Calculated properties

| Crystal | Symmetry | Case | Method | Remark | Theoretical band gap [eV] | lab value |
|---|---|---|---|---|---|---|
| BiMgN₄SbZn | Pc, monoclinic | +2% (001) biaxial strain | DSH | - | 1.84 | - |
| Bi₂LiO₆Ru | R3, rhombohedral | - | PBEsol | not the ground state | 0.00 | - |
| AgCo₆Cu | Pmm2, orthorhombic | at 5 GPa | HSE06 | - | 0.00 | - |
| SnInBiTe4 | - | sheet | HSE06 | - | 0.61 | - |
| CuSnBi | P-43m | - | HSE06 | - | 0.00 | - |
| Cr₄NbTa₁₁ | Pm3̄m, cubic | uniaxial ε_[111] = +2%, ε⊥ = 0 | MS-B86bl | - | 0.00 | - |
| F₂O₂Pd | P1̄, triclinic | +2.4% (100) biaxial strain | mTASK | - | 1.46 | - |
| BrCs₂F₆Fe | I4/mmm, tetragonal | ferromagnetic | N12-SX | - | 2.49 | - |
| Nb2AuC | P63/mmc | +3% biaxial strain in the (11-20) plane, other dimensions held | PBEsol+DMFT | - | 0.00 | - |
| Zr2V3Cu | R-3m | - | PBEsol | - | 0.00 | - |
| Cu₂LiS₄Sb | I4̄2m, tetragonal | - | SCAN0 | - | 2.02 | - |
| C₁₈H₈N₄O₂ | C2/m, monoclinic | at 6 GPa | LDA | - | 0.89 | - |
| CoGeSi | Pnma, orthorhombic | uniaxial strain ∥ [010]: +1% | r2SCAN | - | 0.00 | - |
| LiInC | P63/mmc | - | LDA (VWN) | - | 0.35 | - |
| Ag2CdZn3Ga2S8 | P1 | at 6 GPa | HSE06 | - | 2.93 | - |
| InAl3As2P2 | P3m1 | -1.5% uniaxial strain along [11-20], other dimensions held | HSE06 | - | 2.14 | - |
| stannite Cu2ZnSiS4 | I-42m | - | GW (G0W0@HSE06) | - | 2.52 | Cu2ZnSiS4 (wurtz-stannite, Pmn21): band gap 3.1 eV (indirect, E parallel to c, extrapolated to 0 K) |
| Cu₇Si₂ | P3̄m1, trigonal | at 3 GPa | PBEsol | - | 0.00 | - |
| CH₃Cl | Cmc2₁, orthorhombic | at 3 GPa | HSE06+D3 | - | 7.37 | - |
| Hf₅Sb₄ | P6₃/mcm, hexagonal | - | HSE06 | - | 0.00 | - |
| Co₃La₂MnP₄ | P4̄m2, tetragonal | - | r2SCAN+SOC | - | 0.00 | - |
| C₂Cr₃MoNb | Cm, monoclinic | uniaxial strain ∥ [001]: -2% | HSE06 | - | 0.00 | - |
| GeSi | Pmma, orthorhombic | - | HSE06 | - | 0.95 | Si0.5Ge0.5 (alloy, amorphous): optical gap 1.43 eV (film, hydrogenated a-Si,Ge:H, about 50 at.% Ge, magnetron sputtered, Tauc plot) |
| O₈Ta₃ | Pmma, orthorhombic | uniaxial strain ∥ [010]: -1.5% | LDA | - | 0.00 | - |
| Ba₃O₁₀SrTi₄ | I4/mmm, tetragonal | - | r2SCAN | - | 0.00 | - |
| AsIn₃Sb₂ | P3̄m1, trigonal | ordered, space group P3̄m1, 17% unlike pairs | HSE06 | - | 0.00 | - |
| CoMn₂NiPt₂ | P4mm, tetragonal | - | r2SCAN | not the ground state | 0.00 | - |
| HfTiS4 | C2/m | - | PBEsol | - | 0.27 | - |
| Hf2RuPdBi2 | I-42d | - | HSE06 | doubtful: two programs disagree under PBEsol | 0.69 | - |
| AuCu2Li | I-4m2 | +2.4% biaxial strain in the (110) plane | optB88-vdW | - | 0.00 | - |
| NbS₂Se₂Sn | P3̄m1, trigonal | (0001)-plane biaxial strain: +1%, cell clamped out of plane | HSE06+D3(BJ) | - | 0.00 | - |
| silica | P2₁, monoclinic | - | HSE06 | - | 7.43 | SiO2 (α-quartz, P3121): band gap 8.9 eV |